DFT results

| Crystal | Space group | Case | Functional | Result |
|---|---|---|---|---|
| WCrAl$_8$ | C2/m, No. 12 | - | PET-OMat-S (machine-learned potential) | Voigt–Reuss–Hill shear modulus 65.14 GPa; Young's modulus (Voigt–Reuss–Hill average) 163.6 GPa |
| PbSrGe$_2$O$_6$ | P4/mmm, No. 123 | - | SevenNet-0 (machine-learned potential) | Voigt–Reuss–Hill shear modulus 95.28 GPa; Young's modulus (Voigt–Reuss–Hill average) 237.4 GPa; stiffness matrix element C11 249.6 GPa; stiffness matrix element C12 107.8 GPa; stiffness matrix element C13 108.8 GPa; stiffness matrix element C33 251.0 GPa |
| ordered InAs$_{0.5}$Sb$_{0.5}$ | P$\bar{4}$m2, No. 115 | - | PET-MAD-S 1.6 (machine-learned potential) | Voigt–Reuss–Hill shear modulus 21.92 GPa; Young's modulus (Voigt–Reuss–Hill average) 57.20 GPa; stiffness matrix element C11 82.88 GPa; stiffness matrix element C12 23.67 GPa; stiffness matrix element C13 39.60 GPa; stiffness matrix element C33 67.86 GPa |
| RuSi | P213 | on the lattice of CoSi | DFT-PBE | Voigt–Reuss–Hill shear modulus 193.6 GPa; Young's modulus (Voigt–Reuss–Hill average) 516.8 GPa; stiffness matrix element C11 765.0 GPa; stiffness matrix element C12 400.6 GPa; stiffness matrix element C44 201.6 GPa |